[GFN1-xTB (tight binding)] germanium (Ge) [I4_1/amd, tetragonal], neutral lattice vacancy, biaxially strained by +1% in the (001) plane, supercell of 32 atoms, pure-element chemical potentials: E_form = 0.98 eV; vs expt.: Ge (Fd-3m): vacancy formation energy = 2.01 eV
[DFT (LDA)] Ge4Pb2SiSn [Amm2, orthorhombic], neutral vacancy on the Si sublattice, 32-atom cell, chemical potentials of the pure elements (remark: doubtful: it includes the strain energy of another functional's geometry): E_form = 2.78 eV
[DFT-r2SCAN] zinc-blende cadmium telluride, neutral Cd-on-Te antisite defect, Te-rich environment, 32 atoms per supercell (remark: doubtful): E_form = 4.72 eV
[DFT-PBE] TiSi3O8 [C2/m], neutral H interstitial, 36-atom cell, from the pure elements: E_form = 0.93 eV
[DFT-r2SCAN] ScInN2 (scandium indium nitride) [Pmm2, orthorhombic], neutral Sc-on-In antisite defect (site 1 of 3), 24-atom cell, chemical potentials of the pure elements: E_form = -4.67 eV
[PET-OMat-S (machine-learned potential)] MnNi2In [Fm-3m], neutral Ni vacancy, 32-atom cell, from the pure elements: E_form = 0.54 eV
[rev-vdW-DF2] MoSe6Te2W3 [P-6m2, hexagonal], neutral Mo-on-Te antisite defect, 36-atom cell, chemical potentials of the pure elements: E_form = 3.60 eV
[PET-OMAD-S (machine-learned potential)] intermetallic TiTaRu2 [P4/mmm, tetragonal], neutral vacancy on the Ta sublattice, 32-atom cell, chemical potentials of the pure elements: E_form = 1.16 eV
[DFT-r2SCAN] stannite copper cadmium germanium selenide, neutral Ge-on-Cd antisite defect, 32-atom cell, chemical potentials of the pure elements: E_form = 1.93 eV
[DFT-PBEsol] InTe [Fm-3m], neutral In-on-Te antisite, 32-atom cell, Te-rich: E_form = 1.33 eV
[MACE-MPA-0 (machine-learned potential)] Ga3P2As [I-4m2], neutral As vacancy, 30-atom cell, from the pure elements: E_form = 2.43 eV
[SevenNet-l3i5 (machine-learned potential)] Ge2LiN3 [Cmc2_1, orthorhombic], neutral vacancy on the N sublattice (3-fold site), 36-atom cell, chemical potentials of the pure elements: E_form = 2.16 eV
[PET-OMat-S (machine-learned potential)] CdHgTe2 (cadmium mercury telluride) [R3m, rhombohedral], neutral Hg-on-Te antisite defect (next to 1 Cd and 3 Hg), 28-atom cell, chemical potentials of the pure elements: E_form = 1.60 eV
[SevenNet-0 (machine-learned potential)] δ-molybdenum mononitride [P6_3mc, hexagonal], neutral vacancy on the N sublattice (site 2 of 2), N-rich environment, 32 atoms per supercell: E_form = 1.51 eV
[DFT (LDA)] HfTiN (hafnium titanium nitride) [Cmmm, orthorhombic], neutral vacancy on the Ti sublattice, 24-atom cell, chemical potentials of the pure elements (remark: doubtful: it includes the strain energy of another functional's geometry): E_form = 4.04 eV
[PET-OMat-S (machine-learned potential)] TaCo2 [R-3m], neutral Ta-on-Co antisite (site 1 of 2), under +1% of biaxial strain in the (111) plane, 24-atom cell, Co-rich: E_form = 1.51 eV
[PET-OMAD-S (machine-learned potential)] CuGaS2 [Pmn21], neutral S vacancy (next to 1 Cu and 3 Ga), 32-atom cell, from the pure elements: E_form = 2.31 eV
[DFT-PBE] YSc2InN4 (yttrium scandium indium nitride) [I-4m2, tetragonal], neutral vacancy on the Sc sublattice (site 2 of 2), 32-atom cell, chemical potentials of the pure elements: E_form = 8.61 eV
[DFT-PBEsol] LiNaNbO6Ta [C2, monoclinic], neutral vacancy on the O sublattice (site 1 of 3), 30-atom cell, chemical potentials of the pure elements: E_form = 5.89 eV
[DFT-PBE] Y2Sc3N5 (yttrium scandium nitride) [C2/m, monoclinic], neutral N-on-Sc antisite defect (site 2 of 2), 30-atom cell, chemical potentials of the pure elements (remark: doubtful: it includes the strain energy of another functional's geometry): E_form = 8.50 eV
[r²SCAN+D3(BJ)] bixbyite indium oxide, neutral H interstitial defect, In-rich environment, 40 atoms per supercell (remark: doubtful: it includes the strain energy of another functional's geometry): E_form = 0.60 eV
[r²SCAN+rVV10] Hf4ZrC5 [C2/m], neutral Hf interstitial, 30-atom cell, from the pure elements (remark: doubtful: it includes the strain energy of another functional's geometry): E_form = 10.25 eV
[DFT-PBE] B2O6PbSn [R-3, rhombohedral], neutral Pb-on-Sn antisite defect, 40-atom cell, chemical potentials of the pure elements (remark: doubtful: it includes the strain energy of another functional's geometry): E_form = 2.79 eV
[DFT-r2SCAN] S4Sn3Te4Ti [R3m, rhombohedral], neutral vacancy on the S sublattice (next to 3 Sn), 24-atom cell, chemical potentials of the pure elements (remark: doubtful: it includes the strain energy of another functional's geometry): E_form = 1.24 eV
[MACE-MPA-0 (machine-learned potential)] HfO8Si2Sn [Cmm2, orthorhombic], neutral vacancy on the O sublattice (site 3 of 4), 24-atom cell, chemical potentials of the pure elements: E_form = 4.87 eV
[PET-OMat-S (machine-learned potential)] GeSi2N4 [Pm], neutral Ge vacancy (site 1 of 2), 28-atom cell, from the pure elements: E_form = 8.54 eV
[DFT-PBEsol] GaAl6Sb7 (gallium aluminum antimonide) [I-4m2, tetragonal], neutral Al self-interstitial, 28-atom cell, chemical potentials of the pure elements: E_form = 1.92 eV
[DFT-PBE] ScBi2AlO6 [R3], neutral O vacancy (next to 1 Al), 30-atom cell, from the pure elements: E_form = 4.33 eV
[DFT-PBE] GaAl3O6 (gallium aluminum oxide) [R3, rhombohedral], neutral vacancy on the O sublattice (site 1 of 2), 40-atom cell, chemical potentials of the pure elements (remark: doubtful: it includes the strain energy of another functional's geometry): E_form = 5.21 eV
[DFT-PBE] Cu2InGaO4 (copper indium gallium oxide) [P-3m1, trigonal], neutral Li interstitial defect, 32-atom cell, chemical potentials of the pure elements: E_form = -0.11 eV
[RPBE+D3] Al2SeTe [R3m, rhombohedral], neutral Te-on-Se antisite defect, 28-atom cell, chemical potentials of the pure elements (remark: doubtful: it includes the strain energy of another functional's geometry): E_form = 0.66 eV
[DFT-r2SCAN] nickel gallium sulfide (NiGa2S4), neutral vacancy on the S sublattice (4-fold site) in a sheet, 28-atom cell, chemical potentials of the pure elements (remark: doubtful: it includes the strain energy of another functional's geometry): E_form = 3.10 eV